First-principles data

## wurtzite CdTe, neutral antisite Cd on the Te sublattice, 36-atom supercell, Te-rich conditions
PBE results
E_form: 3.7 eV

## ZrSn₃S₈ [C2/m, #12], two-dimensional crystal, 2-layer slab
PBE0@PBE results
theoretical energy gap: 2.5 eV

## TaPbSe2 [P-6m2], (11-20) surface, 6.8 Å film
PBEsol results
remark: doubtful
N(E) within ~0.2 eV of EF: 0.308 states/eV per atom

## HfTiNb₄Mn₂P₄ [Pm, #6]
MACE-MPA-0 (machine-learned potential) results
mean atomic volume: 15 A^3/atom

## ordered Hf₀.₅Ti₀.₅Cl₄ [P2, #3], Nb at the Ti position, site fraction 1/4
r²SCAN+rVV10 results
net spin magnetic moment per cell: 1 μB
maximum atom-resolved spin moment: 0.557 μB

## Ni₂Ge [P6₃/mmc, #194], (101̄0) surface, slab thickness = 6.9 Å
PBEsol results
N(E) within ~0.2 eV of EF: 0.708 states/eV per atom

## KTlCl₂ [P3̄m1, #164]
LDA results
remark: doubtful: it includes the strain energy of another functional's geometry
ΔEf: -1.6 eV atom⁻¹

## ordered Ge₀.₄Si₀.₆ [C2/m, #12], In at the Ge position (next to 3 Ge and 1 Si), site fraction 1/12
PBE results
cell parameter a: 6.847 Å
length of lattice vector b: 3.953 Å
c: 16.47 Å
⟨d⟩ from the doped site to its 4 NNs: 2.574 Å
per-atom volume change ΔV/V0: 1.426 %

## YMnSi [P4/nmm, #129], (100) surface, slab thickness = 5.8 Å
PBEsol results
magnetic moment per atom: 0.5 Bohr magnetons per atom

## Si3As4 [P-43m], neutral As-on-Si antisite, 28-atom cell, Si-rich
PET-OMAD-S (machine-learned potential) results
E_form: 0.7 eV

## wurtzite MgTe [P63mc], (10-10) surface, 7.9 Å film
SCAN results
remark: doubtful: it includes the strain energy of another functional's geometry
surface formation energy: 0.4 J m⁻²

## cubic BaF₂ [Fm3̄m, #225], (111) surface, slab thickness = 14.4 Å
HSE06@PBE results
theoretical minimum direct energy gap: 8.082 eV
experimental value: bulk BaF2 (fluorite, Fm-3m): smallest direct gap = 11.0 eV (single crystal, Γ15-Γ1 interband transition, above exciton peak, reflection spectra)

## WSiC2 [P3m1], In substituting for W (site 1 of 2), 1 in 8
vdW-DF-cx results
N(E) within ~0.4 eV of EF: 0.297 states/eV per atom

## HfCoNiSi₂ [I4̄m2, #119], (100) surface, slab thickness = 5.6 Å
PBE results
work function: 4.6 eV

## ordered AlP₀.₈As₀.₂ [Imm2, #44], (100) surface, slab thickness = 7.8 Å
PBE+D3(BJ) results
E_vac − E_VBM: 5.7 eV

## L21 MnNi₂Sn, (110) surface, slab thickness = 8.4 Å
r2SCAN results
work function: 4.5 eV